## NbPd (Pmma), on the lattice of VPd
r²SCAN results
density of states within about 0.2 eV of the Fermi energy: 0.743 states/eV per atom
Fermi velocity averaged over the Fermi surface: 4.606 10⁵ m/s

## copper germanium sulfide (Imm2, no. 44)
LDA results
density of states within about 0.2 eV of the Fermi energy: 0.093 states/eV per atom

## TaNb4 (R-3m, no. 166)
OFR2 results
density of states within about 0.2 eV of the Fermi energy: 1.421 states/eV per atom

## RuRhCdSn (F-43m, no. 216), using the RuRhZnSn cell parameters
rev-vdW-DF2 results
density of states within about 0.2 eV of the Fermi energy: 0.319 states/eV per atom
Fermi velocity averaged over the Fermi surface: 7.077 10⁵ m/s

## AuInAg (R-3m)
r²SCAN results
density of states within about 0.2 eV of the Fermi energy: 0.341 states/eV per atom
elastic stiffness constant C11: 115.1 GPa
elastic stiffness constant C12: 75.63 GPa
elastic stiffness constant C13: 67.20 GPa
elastic stiffness constant C33: 74.71 GPa
elastic stiffness constant C44: -12.44 GPa

## manganese (R-3m, no. 166)
HSE06 results
remark: doubtful: the cells may differ in a second way, such as a distortion that only some of them made, so their differences needn't come from the stated change
density of states within about 0.2 eV of the Fermi energy: 0.808 states/eV per atom
Fermi velocity averaged over the Fermi surface: 3.652 10⁵ m/s

## Hf3ZrRh2 (P4/mmm, no. 123), using the Hf3TaRh2 cell parameters
HSE06 results
density of states within about 0.2 eV of the Fermi energy: 0.581 states/eV per atom

## orthorhombic tungsten phosphide, ε = +2% along [100], all other strain components zero
PBEsol results
density of states within about 0.2 eV of the Fermi energy: 0.432 states/eV per atom
strain energy E_s: 6.419 meV atom⁻¹
stress along the uniaxial loading direction (positive for tension): 6.799 GPa

## MgMnCo2 (P4/mmm, no. 123), (001)-plane biaxial strain: -2.25%, cell clamped out of plane
r²SCAN+SOC results
density of states within about 0.2 eV of the Fermi energy: 0.763 states/eV per atom
largest local spin magnetic moment μ_spin: 2.513 Bohr magnetons
largest absolute orbital contribution to an atom's magnetic moment: 0.018 Bohr magnetons

## AuInSn (Ima2, no. 46)
HSE06 results
density of states within about 0.2 eV of the Fermi energy: 0.366 states/eV per atom

## RuNiGaAl (Pmmm, no. 47)
PBEsol results
density of states within about 0.2 eV of the Fermi energy: 0.310 states/eV per atom
Fermi velocity averaged over the Fermi surface: 5.196 10⁵ m/s
G_VRH: 99.24 GPa
aggregate Young's modulus Y (VRH): 255.8 GPa
Drude ħω_p (rms average over x, y and z): 4.792 eV
orientationally averaged ρλ figure of merit: 15.28 10⁻¹⁶ Ω m²

## Al2Si (P4/nmm)
LDA+SOC results
density of states within about 0.2 eV of the Fermi energy: 0.416 states/eV per atom

## BaSrPtBr (P21/m), on the lattice of BaSrPtI
optB86b-vdW results
density of states within about 0.2 eV of the Fermi energy: 0.406 states/eV per atom

## BaCrF6 (R-3m, no. 166), at 4 gigapascals
r²SCAN results
remark: doubtful: the run may have ended in a false, metastable or unconverged electronic or spin state
density of states within about 0.2 eV of the Fermi energy: 0.622 states/eV per atom

## Mg2Y3Sc (P4/mmm), +3% uniaxial strain along [100]
PBEsol results
density of states within about 0.2 eV of the Fermi energy: 1.498 states/eV per atom
strain energy E_s: 2.124 meV atom⁻¹
stress along the uniaxial loading direction (positive for tension): 0.802 GPa

## Sn5Ge2Si3 (Imm2, no. 44)
SCAN results
density of states within about 0.2 eV of the Fermi energy: 0.090 states/eV per atom

## V2W (I4/mmm, no. 139)
rMS-RPBEl results
density of states within about 0.2 eV of the Fermi energy: 1.208 states/eV per atom
Fermi velocity averaged over the Fermi surface: 4.118 10⁵ m/s

## Cu8PdPt (P4/m, no. 83)
PBEsol results
remark: doubtful
density of states within about 0.2 eV of the Fermi energy: 0.388 states/eV per atom

## Zr3TiSi4 (Pm, no. 6)
HSE06 results
density of states within about 0.2 eV of the Fermi energy: 0.183 states/eV per atom

## Ti2Cd (I4/mmm, no. 139)
MS0 results
density of states within about 0.2 eV of the Fermi energy: 0.625 states/eV per atom
Fermi velocity averaged over the Fermi surface: 2.709 10⁵ m/s

## Sc2NiAs (Amm2), -3% biaxial strain in the (001) plane, other dimensions held
r²SCAN results
density of states within about 0.2 eV of the Fermi energy: 0.511 states/eV per atom
Fermi velocity averaged over the Fermi surface: 3.168 10⁵ m/s
strain energy E_s: 27.79 meV atom⁻¹
mean in-plane stress (negative in compression): -9.046 GPa

## ZnNiH3 (Pm-3m, no. 221)
r²SCAN+rVV10 results
density of states within about 0.2 eV of the Fermi energy: 0.221 states/eV per atom

## HfTaMo2C4 (Cmmm, no. 65)
WC results
density of states within about 0.2 eV of the Fermi energy: 0.432 states/eV per atom

## Sn3Ge4C (P3m1, no. 156), uniaxial [0001] strain of +1%
PBEsol+D3(BJ) results
remark: doubtful
density of states within about 0.2 eV of the Fermi energy: 0.126 states/eV per atom